We ran OFR2 on ZrOsFeSn (space group P-43m, cubic) (remark: doubtful: it includes the strain energy of another functional's geometry) and found that its formation energy is -0.24 eV per atom.
We ran HISS+SOC on the (111) surface of Cs2GeBr6 (space group Fm-3m) (12.3 Å film) and found that its ionization potential (IP) is 7.16 eV.